According to DFT-r2SCAN, indium monotelluride-II (+1% [110] uniaxial strain) has a reflectance at 589 nm of 44.19 %, a refractive index at 589 nm of 4.352, an extinction coefficient at 589 nm of 1.596, a refractive index at 193 nm of 1.244 and an extinction coefficient at 193 nm of 1.419.

At the DFT-PBEsol level, Sn2Ge2SSe3 in I4/mmm (at 4 GPa) shows a reflectance at 589 nm of 70.29 %, a refractive index at 589 nm of 4.422, an extinction coefficient at 589 nm of 5.490, a refractive index at 193 nm of 1.143 and an extinction coefficient at 193 nm of 1.748.

According to DFT-PBEsol, trigonal AgCuF6 in P312 has a reflectance at 589 nm of 56.81 %, a refractive index at 589 nm of 1.383, an extinction coefficient at 589 nm of 2.670, a refractive index at 193 nm of 0.927 and an extinction coefficient at 193 nm of 0.137.

According to DFT-PBEsol, MnFe4Pt4Ni in P4mm has a reflectance at 589 nm of 63.98 %, a refractive index at 193 nm of 1.258 and an extinction coefficient at 193 nm of 1.750.

At the DFT-r2SCAN level, tetragonal YHf4Co5 in P4/mmm shows a reflectance at 589 nm of 47.21 %.

At the PBEsol+D3 level, β-tin silicon shows a reflectance at 589 nm of 71.53 %, a refractive index at 589 nm of 4.697, a refractive index at 193 nm of 0.405 and an extinction coefficient at 193 nm of 2.807. As measured, Si (Fd-3m) has a refractive index of 3.5 (mid-infrared).

According to r2SCAN-L, SrO4 in P2/m (on the lattice of CaO4) has a reflectance at 589 nm of 4.617 %, a refractive index at 589 nm of 0.657, an extinction coefficient at 589 nm of 0.096, a refractive index at 193 nm of 1.889 and an extinction coefficient at 193 nm of 0.376.

According to MS-PBEl, tetragonal Co2PdGeSi2 in P4/mmm has a reflectance at 589 nm of 52.49 %, a refractive index at 589 nm of 2.561, an extinction coefficient at 589 nm of 2.981, a refractive index at 193 nm of 2.282 and an extinction coefficient at 193 nm of 3.002.

According to vdW-DF-cx, tetragonal MgWCo4Ga2 in P4/mmm has a reflectance at 589 nm of 52.24 %, a refractive index at 589 nm of 3.922, an extinction coefficient at 589 nm of 2.936, a refractive index at 193 nm of 1.876 and an extinction coefficient at 193 nm of 2.389.

At the LAK level, tetragonal Mo3P2 in P4/mbm shows a reflectance at 589 nm of 67.95 %, a refractive index at 589 nm of 2.652, an extinction coefficient at 589 nm of 4.445, a refractive index at 193 nm of 2.281 and an extinction coefficient at 193 nm of 2.302.

According to OFR2, orthorhombic Ge3Si3C4 in Imm2 (+0.75% [010]/[100] shear strain) has a reflectance at 589 nm of 22.52 %, a refractive index at 589 nm of 2.754, an extinction coefficient at 589 nm of 0.355, a refractive index at 193 nm of 2.482 and an extinction coefficient at 193 nm of 2.827.

According to WC, tetragonal TaRu in P4/mmm ((100) in-plane biaxial strain of +1%, no out-of-plane cell relaxation) has a reflectance at 589 nm of 53.41 %, a refractive index at 589 nm of 4.458, an extinction coefficient at 589 nm of 2.913, a refractive index at 193 nm of 1.091 and an extinction coefficient at 193 nm of 3.040.

According to DFT-PBEsol, monoclinic La4NiPt3Sn2 in Cm ((010) in-plane biaxial strain of +2%, no out-of-plane cell relaxation) has a reflectance at 589 nm of 51.96 %, a refractive index at 589 nm of 2.947, an extinction coefficient at 589 nm of 2.994, a refractive index at 193 nm of 1.101 and an extinction coefficient at 193 nm of 2.060.

According to DFT (LDA), orthorhombic TiNi3 in Pmmn has a reflectance at 589 nm of 59.60 %, a refractive index at 589 nm of 4.362, an extinction coefficient at 589 nm of 3.800, a refractive index at 193 nm of 0.910 and an extinction coefficient at 193 nm of 1.883.

According to DFT-PBEsol, tetragonal NiAuAg4 in P4/mmm has a reflectance at 589 nm of 71.73 %, a refractive index at 589 nm of 1.604, an extinction coefficient at 589 nm of 3.989, a refractive index at 193 nm of 0.990 and an extinction coefficient at 193 nm of 1.446.

At the rev-vdW-DF2 level, trigonal Zr2TiSe3Te3 in P3m1 shows a reflectance at 589 nm of 42.18 %, a refractive index at 589 nm of 2.656, an extinction coefficient at 589 nm of 2.238, a refractive index at 193 nm of 1.713 and an extinction coefficient at 193 nm of 1.724.

At the AM05 level, tetragonal IrRh2Pt12 in I4/m (external pressure of 5 GPa) shows a reflectance at 589 nm of 78.27 %, a refractive index at 589 nm of 2.060, an extinction coefficient at 589 nm of 5.344, a refractive index at 193 nm of 1.218 and an extinction coefficient at 193 nm of 1.319.

According to DFT-r2SCAN, orthorhombic Pt5Au in Cmmm has a reflectance at 589 nm of 75.21 %, a refractive index at 589 nm of 2.002, a refractive index at 193 nm of 1.556 and an extinction coefficient at 193 nm of 1.252.

At the TASK level, Sn2WMoTe8 in P3m1 shows a reflectance at 589 nm of 37.02 %, a refractive index at 589 nm of 2.978, an extinction coefficient at 589 nm of 1.757, a refractive index at 193 nm of 1.218 and an extinction coefficient at 193 nm of 1.980.

At the SCAN level, hexagonal Fe6GaGe in P-6m2 (-3% (0001) biaxial strain) shows a reflectance at 589 nm of 59.20 %, a refractive index at 589 nm of 3.401, an extinction coefficient at 589 nm of 3.739, a refractive index at 193 nm of 2.040 and an extinction coefficient at 193 nm of 1.917.

According to r2SCAN-L, Au3Al in I4/mmm has a reflectance at 589 nm of 69.80 %, a refractive index at 589 nm of 1.747, an extinction coefficient at 589 nm of 3.949, a refractive index at 193 nm of 1.596 and an extinction coefficient at 193 nm of 1.653.

According to DFT-PBEsol, Cu2SnAs2 in I-42d has a reflectance at 589 nm of 56.79 %, a refractive index at 589 nm of 4.413, an extinction coefficient at 589 nm of 3.399, a refractive index at 193 nm of 1.090 and an extinction coefficient at 193 nm of 2.364.

At the HSE06+BSE level, GaSbO4 in P2/c shows a reflectance at 589 nm of 12.76 % and a refractive index at 589 nm of 2.112.

According to r2SCAN+D4, monoclinic SbTeSe3 in P2_1/m (external pressure of 3 GPa) (remark: doubtful: the cell's symmetry or starting geometry may have kept it from a lower structure) has a reflectance at 589 nm of 43.19 %, a refractive index at 589 nm of 3.151, an extinction coefficient at 589 nm of 2.225, a refractive index at 193 nm of 1.155 and an extinction coefficient at 193 nm of 1.784.